Simulation summary

With LAK on r²SCAN geometries, we obtain for an O atom (bonded to 2 In and 1 Ga at 1.89 to 2.09 Å) in amorphous InGaO_x (In/Ga = 1/2) (quenched sample no. 5, free of defects) (remark: such values missed their lab check; a learned potential made the glass) a ¹⁷O C_Q of 5.46 MHz.
Calculations on an O atom (bonded to 3 Ga; 3.64 Å from the defect) (the lower in coupling of 2 such) at an O vacancy holding two H (charge +2; as one H on metal and a hydroxyl; the missing O was bonded to 3 Ga; nearest metals Ga at 1.9 Å, Ga at 2.3 Å, Ga at 2.5 Å, Ga at 2.7 Å and Ga at 2.9 Å) in amorphous Ga2O3 with LAK on r²SCAN geometries (remark: such values missed their lab check; a learned potential made the glass) yield a ¹⁷O C_Q of 4.54 MHz.
Calculations on an O atom (bonded to 1 In, 1 Ga and 1 Zn; 4.00 Å from the defect) at an O vacancy holding two H (charge 0; as two H on metals; the missing O was bonded to 1 Ga and 3 Zn; nearest metals Ga at 1.6 Å, Zn at 2.1 Å, Zn at 2.2 Å, Zn at 2.7 Å and Zn at 3.4 Å) in a-InGaZnO (In:Ga:Zn = 1:3:6) with DFT-r2SCAN (remark: such values missed their lab check; a learned potential made the glass) yield a ¹⁷O C_Q of 4.02 MHz and an EFG asymmetry parameter η of 0.02.
With LAK on r²SCAN geometries, we obtain for an O atom (bonded to 2 In and 2 Zn; 3.25 Å from the defect) at an O vacancy holding one H (charge +1; as H on metal; the missing O was bonded to 1 In, 1 Ga and 1 Zn; nearest metals Ga at 1.7 Å, Zn at 1.8 Å, In at 2.3 Å, Zn at 3.4 Å and In at 3.5 Å) in amorphous In-Ga-Zn oxide (In:Ga:Zn = 5:1:3) (remark: such values missed their lab check; a learned potential made the glass) a ¹⁷O C_Q of -1.42 MHz.
Calculations on an O atom (bonded to 2 Ga and 1 Zn; 3.94 Å from the defect) at an O vacancy (charge +2; the missing O was bonded to 1 Ga and 3 Zn; nearest metals Zn at 2.3 Å, Zn at 2.8 Å, Zn at 3.3 Å, Zn at 3.3 Å and Zn at 3.6 Å) in amorphous GaZnO_x (Ga/Zn = 1/2) with DFT-r2SCAN (remark: such values missed their lab check; a learned potential made the glass; includes a lasting rearrangement of the glass) yield a ¹⁷O C_Q of 4.67 MHz and an EFG asymmetry parameter η of 0.58.
Calculations on an O atom (bonded to 2 In and 1 Ga at 1.87 to 2.15 Å) in a-InGaZnO (In:Ga:Zn = 1:4:1) (quenched sample no. 6, free of defects) with LAK on r²SCAN geometries (remark: such values missed their lab check; a learned potential made the glass) yield a ¹⁷O C_Q of 5.37 MHz.
Calculations on an O atom (bonded to 3 Ga; 3.28 Å from the defect) at an O vacancy (charge +2; the missing O was bonded to 2 Ga and 1 Zn; nearest metals Zn at 1.5 Å, Ga at 2.1 Å, Ga at 2.9 Å, Zn at 3.1 Å and Ga at 3.3 Å) in amorphous GaZnO_x (Ga/Zn = 1/1) with DFT-r2SCAN (remark: such values missed their lab check; a learned potential made the glass; includes a lasting rearrangement of the glass) yield a ¹⁷O C_Q of 5.61 MHz and an EFG asymmetry parameter η of 0.42.
With DFT-r2SCAN, we obtain for an O atom (bonded to 2 In and 1 Ga; 3.16 Å from the defect) at an O vacancy holding two H (charge +2; as one H on metal and a hydroxyl; the missing O was bonded to 2 In and 1 Ga; nearest metals Ga at 1.8 Å, In at 2.1 Å, In at 2.5 Å, Ga at 2.9 Å and Zn at 3.1 Å) in amorphous In-Ga-Zn oxide (In:Ga:Zn = 2:3:1) (remark: such values missed their lab check; a learned potential made the glass) a ¹⁷O C_Q of 4.14 MHz and an EFG asymmetry parameter η of 0.11.
Calculations on an O atom (bonded to 2 In and 1 Ga; 3.60 Å from the defect) at interstitial H (charge -1; as a hydroxyl; nearest metals Ga at 2.7 Å, Ga at 2.7 Å, In at 2.8 Å, In at 2.8 Å and Ga at 3.2 Å) in amorphous InGaO_x (In/Ga = 3/1) with HSE06 on r²SCAN geometries (remark: such values missed their lab check; a learned potential made the glass; metals trap two of the electrons, and in HSE06 such forms are almost never as stable as charge +1; includes a lasting rearrangement of the glass) yield a ¹⁷O C_Q of 5.84 MHz.
Calculations on an O atom (bonded to 3 Ga; 2.63 Å from the defect) at an O vacancy (charge +2; the missing O was bonded to 2 Ga and 1 Zn; nearest metals Ga at 2.0 Å, Ga at 2.4 Å, Zn at 2.9 Å, Ga at 3.0 Å and Zn at 3.7 Å) in amorphous GaZnO_x (Ga/Zn = 2/1) with HSE06 on r²SCAN geometries (remark: such values missed their lab check; a learned potential made the glass; includes a lasting rearrangement of the glass) yield a ¹⁷O C_Q of 6.15 MHz.
With LAK on r²SCAN geometries, we obtain for an O atom (bonded to 3 Ga; 3.22 Å from the defect) at an O vacancy (charge 0; the missing O was bonded to 3 Ga; nearest metals Ga at 1.2 Å, Ga at 1.7 Å, Ga at 2.6 Å, Ga at 3.1 Å and Ga at 3.1 Å) in amorphous GaZnO_x (Ga/Zn = 5/1) (remark: such values missed their lab check; a learned potential made the glass; includes a lasting rearrangement of the glass) a ¹⁷O C_Q of 5.35 MHz.
With LAK on r²SCAN geometries, we obtain for an O atom (bonded to 4 In at 2.11 to 2.25 Å) in amorphous In-Zn oxide (In:Zn = 2:1) (defect-free, quenched sample 3) (remark: such values missed their lab check; a learned potential made the glass) a ¹⁷O C_Q of -1.88 MHz.
With r²SCAN with semicore states, we obtain for an O atom (bonded to 2 In and 1 Ga at 1.84 to 2.17 Å) in amorphous In-Ga-Zn oxide (In:Ga:Zn = 2:1:3) (defect-free, quenched sample 3) (remark: such values missed their lab check; a learned potential made the glass) a ¹⁷O C_Q of 5.20 MHz.
Calculations on an O atom (bonded to 2 In and 1 Ga; 3.21 Å from the defect) at interstitial H (charge -1; as H on metal; nearest metals In at 1.8 Å, In at 2.1 Å, In at 3.1 Å, Ga at 3.3 Å and Ga at 3.3 Å) in amorphous In-Ga oxide (In:Ga = 1:1) with DFT-r2SCAN (remark: such values missed their lab check; a learned potential made the glass; usually not the lowest form at this charge; includes a lasting rearrangement of the glass) yield a ¹⁷O C_Q of 2.84 MHz and an EFG asymmetry parameter η of 0.74.
Calculations on an O atom (bonded to 1 In and 3 Zn; 3.69 Å from the defect) at an O vacancy holding one H (charge +1; as H on metal; the missing O was bonded to 4 Zn; nearest metals Zn at 1.9 Å, Zn at 2.0 Å, Zn at 2.0 Å, Zn at 3.0 Å and Zn at 3.5 Å) in amorphous InZnO_x (In/Zn = 1/3) with DFT-r2SCAN (remark: such values missed their lab check; a learned potential made the glass) yield a ¹⁷O C_Q of 3.09 MHz and an EFG asymmetry parameter η of 0.67.
Calculations on an O atom (bonded to 2 In and 2 Ga at 1.88 to 2.34 Å) in a-InGaZnO (In:Ga:Zn = 3:2:1) (quenched sample no. 7, free of defects) with LAK on r²SCAN geometries (remark: such values missed their lab check; a learned potential made the glass) yield a ¹⁷O C_Q of 2.89 MHz.